Simulation summary

B20 CoSi, cadmium atom occupying a silicon lattice site (Cd(Si)), on 1 of 16 sublattice sites / GAM (remark: doubtful: the moment doesn't fit the electron count, so bands are partly filled on this k-mesh) / calculated ε(lowest unoccupied) − ε(highest occupied): 0.000 eV
Ag4CaLaMg2 in #166, neutral silver-on-calcium antisite (Ag(Ca)), 32 atoms per supercell, pure elements as reference / HSE06 hybrid DFT (remark: doubtful: it includes the strain energy of another functional's geometry) / formation energy E_f: 0.72 eV
MoNbS2Se2 in #187 / DFT-LDA / near-Fermi-level density of states (DOS, window half-width ≈ 0.4 eV): 0.472 states/eV per atom
AgAl3CuPt in #25 / r2SCAN meta-GGA / a-axis lattice constant: 4.144 Å / b-axis lattice constant: 4.147 Å / cell parameter along the c axis: 5.969 Å
GeLaPPd in #129 / DFT (PBEsol) / volume per atom: 20.7 Å³ per atom
AlCl6Fr2Na in #225 / HSE06 hybrid DFT (remark: doubtful) / hole conductivity effective mass (directional harmonic mean): 2.067 m₀
Al3As8Ga3In2 in #160 / LAK (remark: doubtful: it includes the strain energy of another functional's geometry) / heat of formation: -0.48 eV per atom
Ge2Hf3SiTi3 in #189 / PET-OMat-S (machine-learned potential) (remark: without LO-TO splitting) / highest-frequency Γ mode without LO–TO splitting: 443 cm^-1
Hf2ScSi2(100) surface in #127, film thickness 10.5 Å / HSE03+SOC / calculated bandgap: 0.00 eV
CuHfNi2(100) surface in #139, film thickness 7.5 Å / r2SCAN meta-GGA / electron work function: 4.20 eV
Br4K2Sn(100) surface in #12, film thickness 12.4 Å / HSE06 hybrid DFT / average nearest-neighbor distance ⟨d_NN⟩: 3.039 Å / extent of the slab's atomic coordinates along the surface normal: 10.69 Å / shortest interatomic contact: 2.661 Å
NiPt5, (010) film, thickness of about 12 Å, with substitution of the outermost Pt by Ir / DFT (PBEsol) / near-Fermi-level density of states (DOS, window half-width ≈ 0.2 eV): 1.573 states/eV per atom
Ga2Nb2Ti, (100) film, slab thickness of about 14 Å, indexed in the ordered cell, Ga atoms nearest the surface replaced with Ge / DFT (PBEsol) / net magnetization: 0.14 Bohr magnetons per atom
Hf3TiSe6Te2 in P2/m / vdW-DF-cx / near-Fermi-level density of states (DOS, window half-width ≈ 0.4 eV): 0.304 states/eV per atom
Ag3MnSe4(100) surface in #121, film thickness 8.8 Å / r2SCAN meta-GGA / net magnetization: 0.26 Bohr magnetons per atom
CoPt2Rh in #166 / DFT (PBEsol) / volume per atom: 13.7 Å³ per atom